Simulation summary

compound	symmetry	method	result
orthorhombic TaAuK2Se4	Fddd	r²SCAN+rVV10	electrons per atom (filled shells, K 3p) 6.0; band centre from the valence band top (filled shells, K 3p) -13.77 eV; electrons per atom (filled shells, Au 5d) 9.6; band centre from the valence band top (filled shells, Au 5d) -3.64 eV; electrons per atom (filled shells, Ta 5d) 3.8; electrons per atom (filled shells, Se 4p) 4.7
trigonal BiCaTlI6	P312	r²SCAN+rVV10	electrons per atom (filled shells, Tl 6s) 2.0; band centre from the valence band top (filled shells, Tl 6s) -3.84 eV; electrons per atom (filled shells, Tl 6p) 0.9; electrons per atom (filled shells, Bi 6s) 2.0; band centre from the valence band top (filled shells, Bi 6s) -10.27 eV; electrons per atom (filled shells, Bi 6p) 2.3
monoclinic Sn3La8Sb3	C2	r²SCAN+rVV10	electrons per atom (filled shells, Sn 5p) 3.0; band centre from the Fermi level (filled shells, Sn 5p) -1.59 eV; electrons per atom (filled shells, Sb 5s) 1.5; band centre from the Fermi level (filled shells, Sb 5s) -9.32 eV; electrons per atom (filled shells, Sb 5p) 3.6; band centre from the Fermi level (filled shells, Sb 5p) -2.61 eV
orthorhombic ZnIrRuY2	Imm2	r2SCAN	electrons per atom (filled shells, Zn 3d) 9.9; band centre from the Fermi level (filled shells, Zn 3d) -7.10 eV
tetragonal PdNi3Ti8	P4/mmm	r2SCAN	electrons per atom (filled shells, Ti 3d) 2.9; band centre from the Fermi level (filled shells, Ti 3d) -1.56 eV; electrons per atom (filled shells, Ni 3d) 8.8; band centre from the Fermi level (filled shells, Ni 3d) -2.49 eV; electrons per atom (filled shells, Pd 4d) 9.2; band centre from the Fermi level (filled shells, Pd 4d) -4.02 eV
orthorhombic AlGaCuIr	Cmme	r2SCAN	electrons per atom (filled shells, Ir 5d) 8.2; band centre from the Fermi level (filled shells, Ir 5d) -3.77 eV; electrons per atom (filled shells, Cu 3d) 9.7; band centre from the Fermi level (filled shells, Cu 3d) -3.98 eV; electrons per atom (filled shells, Ga 4s) 1.0; band centre from the Fermi level (filled shells, Ga 4s) -8.40 eV
tetragonal Co2LaSb2	P4/nmm	r2SCAN	electrons per atom (filled shells, La 5d) 2.3; band centre from the Fermi level (filled shells, La 5d) -2.64 eV; electrons per atom (filled shells, La 4f) 0.2; band centre from the Fermi level (filled shells, La 4f) -1.48 eV; electrons per atom (filled shells, Co 3d) 8.0; band centre from the Fermi level (filled shells, Co 3d) -1.49 eV
trigonal HfInLiCl6	P-31c	r²SCAN+rVV10	electrons per atom (filled shells, In 5s) 1.9; band centre from the valence band top (filled shells, In 5s) -1.91 eV; electrons per atom (filled shells, In 5p) 0.7; electrons per atom (filled shells, Hf 5d) 2.4; electrons per atom (filled shells, Cl 3p) 5.4; band centre from the valence band top (filled shells, Cl 3p) -3.09 eV
monoclinic Ga2Zn3Ni4	C2/m	r2SCAN	electrons per atom (filled shells, Ga 4p) 3.0; band centre from the Fermi level (filled shells, Ga 4p) -4.45 eV
C12H12CoN4O4	C2/c	r²SCAN+rVV10	electrons per atom (filled shells, N 2p) 3.8; band centre from the valence band top (filled shells, N 2p) -5.60 eV; electrons per atom (filled shells, H 1s) 0.6; band centre from the valence band top (filled shells, H 1s) -7.16 eV
tetragonal Pt3YP	P4mm	r2SCAN	electrons per atom (filled shells, Y 4d) 2.0; band centre from the Fermi level (filled shells, Y 4d) -3.42 eV; electrons per atom (filled shells, Pt 5d) 8.9; band centre from the Fermi level (filled shells, Pt 5d) -3.98 eV; electrons per atom (filled shells, P 3p) 3.5; band centre from the Fermi level (filled shells, P 3p) -5.91 eV
monoclinic PaOCl	C2/m	r²SCAN+rVV10	electrons per atom (filled shells, Pa 6d) 1.7; band centre from the valence band top (filled shells, Pa 6d) -5.27 eV; electrons per atom (filled shells, Pa 5f) 1.8; band centre from the valence band top (filled shells, Pa 5f) -1.52 eV; electrons per atom (filled shells, O 2p) 4.5; band centre from the valence band top (filled shells, O 2p) -6.57 eV
rhombohedral Ni3CoY2	R-3m	r2SCAN	electrons per atom (filled shells, Y 4d) 2.4; band centre from the Fermi level (filled shells, Y 4d) -2.48 eV; electrons per atom (filled shells, Ni 3d) 8.8; band centre from the Fermi level (filled shells, Ni 3d) -1.98 eV; electrons per atom (filled shells, Co 3d) 7.8; band centre from the Fermi level (filled shells, Co 3d) -2.01 eV
monoclinic Mg2Li3SbO6	C2/m	r2SCAN	electrons per atom (filled shells, Sb 5s) 0.7; band centre from the valence band top (filled shells, Sb 5s) -7.02 eV; electrons per atom (filled shells, Sb 5p) 1.1; band centre from the valence band top (filled shells, Sb 5p) -3.98 eV; electrons per atom (filled shells, O 2p) 5.3; band centre from the valence band top (filled shells, O 2p) -1.69 eV
orthorhombic FeMn5Ti6	Immm	r2SCAN	electrons per atom (filled shells, Ti 3d) 3.0; band centre from the Fermi level (filled shells, Ti 3d) -1.79 eV; electrons per atom (filled shells, Mn 3d) 5.9; band centre from the Fermi level (filled shells, Mn 3d) -1.93 eV; electrons per atom (filled shells, Fe 3d) 6.9; band centre from the Fermi level (filled shells, Fe 3d) -1.99 eV
monoclinic TiInCuSe3	P21/m	r2SCAN	electrons per atom (filled shells, Cu 3d) 9.7; band centre from the Fermi level (filled shells, Cu 3d) -3.00 eV; electrons per atom (filled shells, In 5s) 1.8; band centre from the Fermi level (filled shells, In 5s) -3.78 eV; electrons per atom (filled shells, In 5p) 1.0; electrons per atom (filled shells, Ti 3d) 2.7